DFT results

| crystal | space group | functional | remark | magnetic moment [μB per atom] |
|---|---|---|---|---|
| V2Mo3N6 | #193 | r²SCAN | the magnetic order is undecided | 0.0 |
| GeSi2H | #2 | r²SCAN | - | 0.0 |
| Nd4Sb2O | I4/mmm | r²SCAN | 4f moments left out | 0.0 |
| WMoFe2 | #160 | r²SCAN | - | 0.5 |
| Li2V(PO4)F2 | #33 | r²SCAN+U | the magnetic order is undecided | 0.2 |
| Hf3BN5 | P21/c | r²SCAN+rVV10 | - | 0.0 |
| TaSi2N4 | P63/mmc | r²SCAN | - | 0.0 |
| CuSc2Te2F4 | #12 | r²SCAN+rVV10 | - | 0.0 |
| Y2BiNiO6 | #14 | r²SCAN+U+rVV10 | - | 0.0 |
| NaPb2O4 | #166 | r²SCAN | - | 0.0 |
| CoGeNS2 | P4/mmm | r²SCAN+rVV10 | - | 0.0 |
| NaTaWN4 | P21/m | r²SCAN | - | 0.0 |